Computed values

r²SCAN+SOC run on BaNiGa2 in R-3m, #166 finished: density of states within about 0.2 eV of the Fermi energy = 0.727 states/eV per atom, mean Fermi speed = 4.453 10⁵ m/s
r2SCAN run on HfTiC2, slab cut parallel to the (100) plane, roughly 10 Å in thickness, a {110} face of the cubic parent, outermost titanium substituted with niobium finished: WF = 3.76 eV
PBEsol run on (11-20)-oriented ZrCuSn surface in P6_3mc, #186, 8.8 Å thick film finished: density of states within about 0.2 eV of the Fermi energy = 0.671 states/eV per atom
N12 run on (10-11)-oriented CoNi surface in R-3m, #166, 8.5 Å thick film finished: computed band gap = 0.00 eV